Q: What does PBE0-D3(BJ)/SMD//B3LYP-D4 give for H3O⁺-assisted cleavage of the Si–N bond by H3PO4 in water for the Si(CH3)2(NH2)-NHSiH3 cluster model of SiCN (3 further explicit waters, etchant at 1 mol/L, its parts already together, associative path) (remark: this method missed its lab check; the vibrations don't confirm a saddle)?
A: The ΔG_TS1 relative to the sum of the isolated reactants (Si–O bond making, T = 25 °C) is -15.9 kJ mol⁻¹.

Q: What does r2SCAN-D4/SMD//B3LYP-D4 give for the aqueous cleavage of the B-O bond of BF2-OSi(OH)3 (a cluster model of borosilicate glass) by water (helped by NH3) (3 further explicit waters, etchant at 1 mol/L, associative path) (remark: this method missed its lab check; no saddle was found, so a constrained structure stands in for it; in ωB97M-V/SMD it lies below a neighboring minimum, so is no barrier from that side)?
A: The Gibbs free energy of the first transition state (B-O bond formation and 2 H transfers) relative to the separated reactants at 25 °C is -4.3 kJ mol⁻¹.

Task: estimate the LC-ωPBE-D3(BJ)/SMD//B3LYP-D4 result for the aqueous cleavage of the Hf-O bond of Hf(OH)3-OHf(OH)3 (a cluster model of HfO2) by H2SO4 (3 further explicit waters, etchant at 1 mol/L, its parts already together, a path on which the metal first binds the new group) (remark: this method missed its lab check; includes the metal's uptake of water; the metal may hold too few waters; forms with a further bridge, which can be much lower, were left out).
Answer: ΔG_TS1 relative to the sum of the isolated reactants (Hf–O bond making, T = 25 °C) -133.6 kJ mol⁻¹

Task: estimate the LC-ωPBE-D3(BJ)/SMD//B3LYP-D4 result for the aqueous cleavage of the B-O bond of BF2-OSi(OH)3 (a cluster model of borosilicate glass) by F⁻ with NH4⁺ (3 further explicit waters, etchant at 1 mol/L, its parts already together, associative path) (remark: this method missed its lab check; no saddle was found, so a constrained structure stands in for it; in ωB97M-V/SMD it lies below a neighboring minimum, so is no barrier from that side).
Answer: Gibbs free energy of the first transition state (B-O bond formation and 2 H transfers) relative to the separated reactants at 25 °C 12.5 kJ mol⁻¹

Q: What does LC-ωPBE-D3(BJ)/SMD//B3LYP-D4 give for H3PO4 attack on a SiF3-OSiH3 cluster representing SiO2 with Si–O bond rupture in aqueous medium (2 further explicit waters, etchant at 1 mol/L, associative path) (remark: this method missed its lab check; in ωB97M-V/SMD it lies below a neighboring minimum, so is no barrier from that side)?
A: The ΔG_TS1 relative to the sum of the isolated reactants (Si–O bond making, T = 25 °C) is 25.5 kJ mol⁻¹ and the Gibbs energy ΔG of transition state 3 (hydrogen transfer step) with respect to infinitely separated reactants at 25 °C is 15.3 kJ mol⁻¹.

Q: What does ωB97M-V/SMD//B3LYP-D4 give for H2PO4⁻ attack on cluster-modeled low-k organosilicate (Si(CH3)2(OH)-OSi(OH)3) in water with Si-O bond rupture (3 further explicit waters, etchant at 1 mol/L, associative path) (remark: this method missed its lab check; in ωB97M-V/SMD it lies below a neighboring minimum, so is no barrier from that side)?
A: The activation free energy ΔG‡ from the isolated reactants to TS1 at 25 °C (H transfer with formation of the Si-O bond) is 81.7 kJ mol⁻¹.

Task: estimate the r2SCAN-D4/SMD//B3LYP-D4 result for the aqueous cleavage of the Al-O bond of [Al(OH)3-OSi(OH)3]⁻ (a cluster model of a silicate of Al) by H2O2 (keeping its O-O bond) (3 further explicit waters, etchant at 1 mol/L, a path on which the metal first binds the new group) (remark: this method missed its lab check; includes the metal's uptake of water; the metal may hold too few waters; forms with a further bridge, which can be much lower, were left out).
Answer: activation free energy ΔG‡ from the isolated reactants to TS1 at 25 °C (H transfer with formation of the Al-O bond) 36.4 kJ mol⁻¹

Task: estimate the LC-ωPBE-D3(BJ)/SMD//B3LYP-D4 result for the aqueous cleavage of the Si-Ge bond of Si(OH)-Ge at a corner of a ten-atom cage cut from silicon and capped with H, as on a (111) face, with Si elsewhere (a cluster model of SiGe) by water (3 further explicit waters, in pure water, direct path with no adduct) (remark: this method missed its lab check; in ωB97M-V/SMD it lies below a neighboring minimum, so is no barrier from that side).
Answer: free energy of TS1 with respect to the isolated reactants at 25 °C (Si–O bond forming, Si–Ge bond breaking, hydrogen transfer) 72.5 kJ mol⁻¹

Q: What does LC-ωPBE-D3(BJ)/SMD//B3LYP-D4 give for Cd–S oxidation by Br2(aq) in CdS modeled as the Cd(OH)(H2O)2-SH cluster (3 further explicit waters, etchant at 1 mol/L, multistep oxidation) (remark: this method missed its lab check; no saddle was found, so a constrained structure stands in for it; includes the metal's uptake of water; the metal may hold too few waters)?
A: The ΔG_TS1 relative to the sum of the isolated reactants (S–Br bond making, T = 25 °C) is 7.4 kJ mol⁻¹.

Task: estimate the r2SCAN-D4/SMD//B3LYP-D4 result for the aqueous cleavage of the Ge-Ge bond of GeH-Ge at a corner of a ten-atom germanium cage capped with H, as on a (111) face (a cluster model of germanium), by HF2⁻ (3 further explicit waters, etchant at 1 mol/L, direct path with no adduct) (remark: this method missed its lab check; no saddle was found, so a constrained structure stands in for it).
Answer: free energy of transition state TS1 above the separated reactants, Ge-F formation, Ge-Ge breaking and transfer of 2 H, 25 °C 150.2 kJ mol⁻¹

Task: estimate the ωB97M-V/SMD//B3LYP-D4 result for the wet-etch step in which F⁻(aq) cleaves the B-O bond of BF2-OSi(OH)3 (model cluster for borosilicate glass) (3 further explicit waters, etchant at 1 mol/L, associative path) (remark: this method missed its lab check; no saddle was found, so a constrained structure stands in for it).
Answer: activation free energy ΔG‡ from the isolated reactants to TS1 at 25 °C (H transfer with formation of the B-O bond) 8.7 kJ mol⁻¹

Task: estimate the ωB97M-V/SMD//B3LYP-D4 result for Si–O bond scission in aqueous SiF3-OSi(OSiH3)3, a molecular model of SiO2, by H2O with the aid of H3PO4 (3 further explicit waters, etchant at 1 mol/L, associative path) (remark: this method missed its lab check; no saddle was found, so a constrained structure stands in for it).
Answer: ΔG_TS1 relative to the sum of the isolated reactants (Si–O bond making, T = 25 °C) 26.3 kJ mol⁻¹